First-principles data

r2SCAN+rVV10 predicts that In2VTe4 (space group P-3m1, trigonal) has a shear modulus of 15 GPa and a Young's modulus of 39 GPa.

r2SCAN+rVV10 predicts that the (01-15) surface of Sc8C5 (space group R-3m) has a surface energy of 1.62 J/m².